Computed values

When orthorhombic Tl$_2$O$_2$ClI (Pmm2) (+1.2% biaxial strain in the (001) plane) is calculated with rVV10, the density of states within about 0.2 eV of the Fermi level is 0.196 states/eV per atom, the energy relative to the unstrained cell is 2.040 meV/atom and the mean in-plane stress, positive in tension is 1.106 GPa. We ran vdW-DF-C09 on tetragonal MnFe$_2$Pd$_3$ (P4/mmm) (on the lattice of MnFe2Co3) and found that its density of states within about 0.2 eV of the Fermi level is 1.242 states/eV per atom, its spin polarisation near the Fermi level is -64.59 % and its largest spin moment on one atom is 3.334 μB. When orthorhombic LaZr$_3$ (Pmm2) is calculated with DFT (r2SCAN), the density of states within about 0.2 eV of the Fermi level is 1.170 states/eV per atom, the mean Fermi velocity is 2.818 10⁵ m/s, the Drude plasma energy (mean over directions) is 3.473 eV and the resistivity times mean free path, ρλ (mean over directions) is 14.31 10⁻¹⁶ Ω m². When tetragonal Nb$_3$Ti$_4$Mo (P4/mmm) is calculated with WC, the density of states within about 0.2 eV of the Fermi level is 1.822 states/eV per atom. We ran OFR2 on CaZnSn (P63mc) (at 0.5 GPa) and found that its density of states within about 0.2 eV of the Fermi level is 0.096 states/eV per atom. When SrMgIn4Pd2 (Immm) is calculated with r2SCAN+SOC, the density of states within about 0.2 eV of the Fermi level is 0.375 states/eV per atom. We ran DFT (PBEsol) on antiperovskite SnY$_3$C and found that its density of states within about 0.2 eV of the Fermi level is 0.425 states/eV per atom, its Drude plasma energy (mean over directions) is 3.109 eV and its resistivity times mean free path, ρλ (mean over directions) is 22.87 10⁻¹⁶ Ω m². We ran DFT (LDA) on rock-salt ScSe (Fm$\bar{3}$m) (+0.75% biaxial strain in the (110) plane) and found that its density of states within about 0.2 eV of the Fermi level is 0.567 states/eV per atom, its mean Fermi velocity is 6.865 10⁵ m/s, its energy relative to the unstrained cell is 1.203 meV/atom and its mean in-plane stress, positive in tension is 1.311 GPa.